Computed values

At the HSE06 hybrid DFT level, Sc on La's site in hexagonal La2O3 [P-3m1] (charge -1, spin 1/2, about Cs symmetry, nucleus: La with 7 O at 2.36 to 2.87 Å, 3.8 Å from the atom with the most spin, mean of 2 alike) (remark: hardly checked against measurements for such a metal; the cell is far too small for this state; the orbital term is left out, and may be large; the isotropic part lacks core polarization) shows a lanthanum-139 principal hyperfine constant closest to zero of -1.62 MHz, a lanthanum-139 principal hyperfine constant A2 (second largest in magnitude) of -10.9 MHz and a lanthanum-139 principal hyperfine constant Azz (largest in magnitude) of -12.5 MHz.